rhombohedral Co9MnTi2 (space group R3m) by DFT (r2SCAN) → DOS at E_F 0.64 per eV per atom
tetragonal Ga4Rh3Mn (space group P4/mmm) by DFT (r2SCAN) → DOS at E_F 0.27 per eV per atom
rhombohedral Fe9Nb2Y (space group R-3m) by DFT (r2SCAN) → DOS at E_F 0.59 per eV per atom
tetragonal Pd2SrAsP (space group I4mm) by DFT (r2SCAN) → DOS at E_F 0.37 per eV per atom
triclinic Sn2AlAg8 (space group P-1) by DFT (r2SCAN) → DOS at E_F 0.26 per eV per atom
rhombohedral Au3Cu8Hf (space group R3m) by DFT (r2SCAN) → DOS at E_F 0.33 per eV per atom
triclinic RhNi2Se4 (space group P-1) by DFT (r2SCAN) → DOS at E_F 0.47 per eV per atom
tetragonal Au2GdSi2 (space group I4/mmm) by DFT (r2SCAN) → DOS at E_F 0.23 per eV per atom